DFT-r2SCAN run on (110) Cu2ScAlCr8S16 surface (P-4m2) finished: ionization potential = 5.77 eV
r²SCAN+rVV10 run on CuTi2SbO6 (Cm) finished: average volume per atom = 13.0 Å3/atom
DFT-r2SCAN run on ordered In0.5Ga1.5O3 (P6_3/mcm) finished: average volume per atom = 11.5 Å3/atom
r²SCAN+DMFT at 600 K with a fixed double counting, paramagnetic run on Sc2Fe3Ru (P6_3/mmc), double counting: fixed, bands: r2scan, kelvin: 600 finished: calculated paramagnetic-phase band gap from dynamical mean-field theory = 0.0 eV, max. long-lived local moment m_z (DMFT, PM phase) = 0.69 Bohr magnetons, largest DMFT instantaneous local moment m_inst along the spin quantisation axis = 1.91 Bohr magnetons
DFT-r2SCAN run on Mn2CoGe (Imm2) finished: ρ = 7.65 g/cm^3, E_coh per atom = 3.90 eV atom⁻¹, electronic density of states at the Fermi level N(E_F) = 0.561 per eV per atom
DFT-r2SCAN run on Ca2CuSn2As (R3m) finished: energy release (−ΔE) on reactive uptake of N2 = 0.83 eV per molecule, relative mass taken up as N2 in the first step = 3.1 %
r²SCAN+rVV10 run on Si2Sb3 (C2/c) finished: average volume per atom = 27.0 Å3/atom
r²SCAN+rVV10 run on CrIr2O7 (Immm) finished: ρ = 8.11 g/cm^3, decomposition energy ΔE_d (compound minus competing phases) = 107 meV atom⁻¹, E_coh per atom = 5.07 eV atom⁻¹, electronic density of states at the Fermi level N(E_F) = 0.26 per eV per atom
r²SCAN+U run on Mo3O5 (P-1) finished: formation energy per atom = -1.60 eV atom⁻¹
DFT (LDA) run on VPdAs (P-62m) finished: average volume per atom = 14.3 Å3/atom
DFT-r2SCAN run on SrCaFe3RuSi4 (P4/nmm) (remark: the magnetic order is undecided) finished: maximum local magnetic moment = 2.54 Bohr magnetons, μ_0M = 0.00 T, abs((N_↑ − N_↓)/(N_↑ + N_↓)) at E_F = 0.00 %, energy by which FM order is favored over the best competing order = -15 meV per magnetic atom
DFT-r2SCAN run on CaC2-type SrC2 finished: net spin moment = 0.00 μB per atom
DFT-r2SCAN run on AlOsO4 (P21/c) finished: ρ = 8.02 g/cm^3, decomposition energy ΔE_d (compound minus competing phases) = -10 meV atom⁻¹, E_coh per atom = 5.87 eV atom⁻¹
DFT-r2SCAN run on (110) K12Ga5Ge7H41 surface (Pm) finished: γ_surf = 0.18 J m⁻²
DFT-r2SCAN run on Fe4Co4Si3 (I-4m2) finished: formation energy per atom = -0.29 eV atom⁻¹
DFT-r2SCAN run on Sr3YFeN4 (P2_1) finished: ρ = 4.70 g/cm^3, decomposition energy ΔE_d (compound minus competing phases) = 68 meV atom⁻¹, E_coh per atom = 4.70 eV atom⁻¹